Calculated properties

At the r2SCAN+rVV10 on r2SCAN geometries level, the recoil ejection of HfCl from the surface of hydroxylated monoclinic HfO2(-111), with 2.3 terminal OH and 2.3 bridging OH per nm², then modified (OH replaced by Cl: 3.1 per nm²) (kick along the outward normal to the group HfCl as a whole with ligands that it shared with its neighbours, which has 6 Hf-O, 1 Hf-Cl and 1 Cl-Hf bonds to the surface and whose Hf lies 2.51 Å below the highest atom, 1.31 nm² cell at 0 K) (remark: not checked against measurements) shows a frozen-geometry removal energy E_rem of neutral HfCl of 22.26 eV.